DFT results

Crystal	Space group	Case	Theory	Remark	Result
monoclinic HfO2	No. 14	In_Hf–S_O complex, +3 charge state, on the oxygen site with 4 hafnium neighbors between 2.14 and 2.25 Å	r²SCAN	such values missed their lab check	initial-state O 1s binding-energy shift from the perfect crystal (one atom 5.7 Å from the defect's centre) 0.78 eV
alpha-quartz GeO2	No. 152	Al_Ge–H_i complex, net charge 0 e	r²SCAN	such values missed their lab check	initial-state O 1s binding-energy shift from the perfect crystal (one atom 4.0 Å from the defect's centre) 0.06 eV; initial-state Ge 2p binding-energy shift from the perfect crystal (one atom 4.1 Å from the defect's centre) 0.15 eV
B1 MgO	-	B_Mg–V_Mg complex, net charge -1 e	r²SCAN	such values missed their lab check	initial-state O 1s binding-energy shift from the perfect crystal (mean over 2 atoms 1.3 Å from the defect's centre) 0.85 eV; initial-state O 1s binding-energy shift from the perfect crystal (one atom 2.0 Å from the defect's centre) 1.16 eV; initial-state O 1s binding-energy shift from the perfect crystal (one atom 2.7 Å from the defect's centre, the lower in value of 2 sorts there) -1.15 eV; initial-state O 1s binding-energy shift from the perfect crystal (one atom 2.7 Å from the defect's centre, the higher in value of 2 sorts there) -0.99 eV; initial-state O 1s binding-energy shift from the perfect crystal (one atom 2.9 Å from the defect's centre) -1.19 eV; initial-state O 1s binding-energy shift from the perfect crystal (mean over 2 atoms 3.3 Å from the defect's centre) -1.10 eV
beta-Ga2O3	-	Hf_Ga–Mg_Ga complex, 0 charge state, on the gallium site with 6 oxygen neighbors between 1.94 and 2.07 Å	r²SCAN	such values missed their lab check	initial-state O 1s binding-energy shift from the perfect crystal (one atom 1.3 Å from the defect's centre) -0.14 eV; initial-state O 1s binding-energy shift from the perfect crystal (one atom 1.5 Å from the defect's centre) -0.20 eV; initial-state O 1s binding-energy shift from the perfect crystal (one atom 2.4 Å from the defect's centre) -0.61 eV; initial-state O 1s binding-energy shift from the perfect crystal (one atom 2.5 Å from the defect's centre) -0.45 eV; initial-state O 1s binding-energy shift from the perfect crystal (one atom 2.6 Å from the defect's centre, the lower in value of 2 sorts there) 0.03 eV; initial-state O 1s binding-energy shift from the perfect crystal (one atom 2.6 Å from the defect's centre, the higher in value of 2 sorts there) 0.27 eV
monoclinic ZrO2	-	Mg_Zr–Si_Zr complex, net charge -2 e	r²SCAN	such values missed their lab check	initial-state O 1s binding-energy shift from the perfect crystal (one atom 2.8 Å from the defect's centre, the higher in value of 2 sorts there) 0.07 eV; initial-state O 1s binding-energy shift from the perfect crystal (one atom 3.0 Å from the defect's centre) -0.72 eV; initial-state O 1s binding-energy shift from the perfect crystal (one atom 3.2 Å from the defect's centre) -0.74 eV; initial-state O 1s binding-energy shift from the perfect crystal (one atom 3.6 Å from the defect's centre) -0.71 eV; initial-state O 1s binding-energy shift from the perfect crystal (one atom 4.0 Å from the defect's centre) -0.89 eV; initial-state O 1s binding-energy shift from the perfect crystal (one atom 4.5 Å from the defect's centre) -0.82 eV
HfZrO4	No. 7	Sc_Hf–Y_Hf complex, polar orthorhombic, layer-by-layer Hf/Zr ordering on (001), defect charge 0	r²SCAN	such values missed their lab check	initial-state O 1s binding-energy shift from the perfect crystal (one atom 3.9 Å from the defect's centre) -0.25 eV; initial-state O 1s binding-energy shift from the perfect crystal (one atom 4.7 Å from the defect's centre) 2.76 eV
sapphire (Al2O3)	-	Si_Al–Y_Al complex, net charge +1 e	r²SCAN	such values missed their lab check	initial-state O 1s binding-energy shift from the perfect crystal (mean over 3 atoms 1.5 Å from the defect's centre) 0.66 eV; initial-state O 1s binding-energy shift from the perfect crystal (mean over 3 atoms 2.8 Å from the defect's centre, the lower in value of 2 sorts there) 0.07 eV; initial-state O 1s binding-energy shift from the perfect crystal (mean over 3 atoms 2.8 Å from the defect's centre, the higher in value of 2 sorts there) 0.81 eV; initial-state O 1s binding-energy shift from the perfect crystal (mean over 2 atoms 4.3 Å from the defect's centre) 0.49 eV